Simulation summary

DFT (PBEsol) run on Sc3RhNi2 [P4/mmm] finished: electron-phonon resistivity at 300 K = 9 μΩ-cm
DFT (r2SCAN) run on ScRuGe [P-62m] finished: electron-phonon resistivity at 300 K = 77 μΩ-cm
DFT (r2SCAN) run on Zr2InSn [P4/mmm] finished: electron-phonon resistivity at 300 K = 19 μΩ-cm
DFT (PBEsol) run on TiRh4Zn2Al [P4/mmm] finished: electron-phonon resistivity at 300 K = 7 μΩ-cm
DFT (PBEsol) run on Ga4In [C2/m] finished: electron-phonon resistivity at 300 K = 23 μΩ-cm
DFT (PBEsol) run on HfZrGeN [P-6m2], cell parameters taken from HfZrSnN finished: electron-phonon resistivity at 300 K = 26 μΩ-cm
DFT (PBEsol) run on LaZr3N4 [Cmmm] finished: electron-phonon resistivity at 300 K = 18 μΩ-cm
DFT (r2SCAN) run on ZrNbW2C2 [Pm] finished: electron-phonon resistivity at 300 K = 31 μΩ-cm
DFT (r2SCAN) run on Nb3MoCN2 [Immm] finished: electron-phonon resistivity at 300 K = 38 μΩ-cm
DFT (r2SCAN) run on LaGaGe [P6/mmm] finished: electron-phonon resistivity at 300 K = 60 μΩ-cm
DFT (r2SCAN) run on ZrCu2Si2 [I4/mmm] finished: electron-phonon resistivity at 300 K = 26 μΩ-cm
DFT (r2SCAN) run on MgNi2B2 [I4/mmm] finished: electron-phonon resistivity at 300 K = 15 μΩ-cm
DFT (r2SCAN) run on Ta3VC2 [Pm], cell parameters taken from Ta3NbC2 finished: electron-phonon resistivity at 300 K = 25 μΩ-cm
DFT (PBEsol) run on HfNbRh6 [P4/mmm] finished: electron-phonon resistivity at 300 K = 9 μΩ-cm
DFT (r2SCAN) run on NiRu2 [P-3m1] finished: electron-phonon resistivity at 300 K = 16 μΩ-cm
DFT (r2SCAN) run on Zn2Ag2Al [I4/mmm] finished: electron-phonon resistivity at 300 K = 6 μΩ-cm